Cr3K4F12 (space group P4/mmm) | r²SCAN+U | magnetization M 0.2 Bohr magnetons per atom
BaMnBiF (space group P4/nmm) | DFT (r2SCAN) | magnetization M 0.0 Bohr magnetons per atom
VMn2NiO6 (space group R-3) | r²SCAN+rVV10 (remark: the magnetic order is undecided) | magnetization M 0.5 Bohr magnetons per atom
TcWCl6 (space group C2) | r²SCAN+U+rVV10 | magnetization M 0.0 Bohr magnetons per atom
Cr3Li4F12 (space group P-1) | r²SCAN+U (remark: the magnetic order is undecided) | magnetization M 0.5 Bohr magnetons per atom
europium(II) carbonate (space group P6_3mc) | r²SCAN+rVV10 | magnetization M 1.4 Bohr magnetons per atom
Rb4SnO4 (space group P-421c) | DFT (PBE) | magnetization M 0.0 Bohr magnetons per atom
PbAu2Sc2 (space group P4/mbm) | DFT (r2SCAN) | magnetization M 0.0 Bohr magnetons per atom
TlFr4IBr4 (space group Cm) | r²SCAN+rVV10 | magnetization M 0.0 Bohr magnetons per atom
cadmium silicon phosphide chalcopyrite | DFT (PBE) | magnetization M 0.0 Bohr magnetons per atom
Cs2YInF6 (space group Fm-3m) | DFT (r2SCAN) | magnetization M 0.0 Bohr magnetons per atom
Al3YC3 (space group P6_3/mmc) | r²SCAN+D3 | magnetization M 0.0 Bohr magnetons per atom
ZnLiNaS2 (space group P3m1) | r²SCAN+rVV10 | magnetization M 0.0 Bohr magnetons per atom
AgLuOSe (space group Pmmn) | r²SCAN+D4 | magnetization M 0.0 Bohr magnetons per atom
MoFeO4Br (space group P4/nmm) | r²SCAN+U+rVV10 | magnetization M 0.0 Bohr magnetons per atom
BaCo2(PO4)2·H2O (space group C2) | DFT (r2SCAN) | magnetization M 0.0 Bohr magnetons per atom
LiBrO4 (space group Cmcm) | rev-vdW-DF2 | magnetization M 0.0 Bohr magnetons per atom
Sc2PbO4 (space group Cmcm) | DFT (r2SCAN) | magnetization M 0.0 Bohr magnetons per atom
CuLi2P (space group P6_3/mmc) | hybrid DFT (HSE06) | magnetization M 0.0 Bohr magnetons per atom
lithium indium diselenide (space group P-42c) | DFT (r2SCAN) | magnetization M 0.0 Bohr magnetons per atom
IrTe2I (space group Pca21) | r²SCAN+D4 | magnetization M 0.0 Bohr magnetons per atom
TaI3Br2 (space group P-1) | r²SCAN+rVV10 | magnetization M 0.0 Bohr magnetons per atom
arsenic (space group I4_1/amd) | DFT (PBE) | magnetization M 0.0 Bohr magnetons per atom
Rh3Sc5S12 (space group P-1) | DFT (r2SCAN) | magnetization M 0.0 Bohr magnetons per atom
Ca2Sr3Si5 (space group Cmcm) | DFT (r2SCAN) | magnetization M 0.0 Bohr magnetons per atom
Te2S3Br2 (space group C2) | r²SCAN+D4 | magnetization M 0.0 Bohr magnetons per atom
LiTl3Sb4O12 (space group P3) | DFT (r2SCAN) | magnetization M 0.0 Bohr magnetons per atom
Hg2P2Se6 (space group C2/c) | DFT (r2SCAN) | magnetization M 0.0 Bohr magnetons per atom
AuNa2H3 (space group R-3m) | DFT (r2SCAN) | magnetization M 0.0 Bohr magnetons per atom
YCo4Ni8 (space group I4/mmm) | DFT (r2SCAN) | magnetization M 0.9 Bohr magnetons per atom
uranium dinitride (space group Fm-3m) | DFT (PBE) | magnetization M 0.0 Bohr magnetons per atom
GaPt3 (space group P6_3/mmc) | DFT (r2SCAN) | magnetization M 0.0 Bohr magnetons per atom